Calculated properties

At the r2SCAN+rVV10 level, a gain peak (mostly the symmetric stretch of H bonded to Hf and Si) in the infrared difference spectrum (after less before, reacting groups only, field normal to the surface, 20 cm-1 line width) of the step O-H* + SiH3(NSi2H6) → O-SiH3* + disilazane on hydroxylated monoclinic HfO2(-111), with 2.3 terminal OH and 2.3 bridging OH per nm² (1.3 nm² cell) (remark: such values missed their lab check in r2SCAN+rVV10; the product may have lower forms) shows a harmonic normal-mode frequency of 1324 cm⁻¹.
At the PBEsol level, the band of the Si-O stretch of OH bonded to Si (mixed with the motion of the slab's own bonds; bend of OH bonded to Si; 7 modes per cell) at the reacting site after the step Sn-O-H* + HfCl4 → Sn-O-HfCl3* + HCl (earlier: SnCl4 binds at O-H and loses Cl as HCl, then H2O replaces the grafted group's Cl with OH, releasing HCl (three times)) on α-cristobalite SiO2(101) with 4.9 single silanols per nm² (1.6 nm² cell) (remark: such values missed their lab check in r2SCAN+rVV10; the product may have lower forms) shows a mean harmonic wavenumber weighted by IR intensity of 946 cm⁻¹.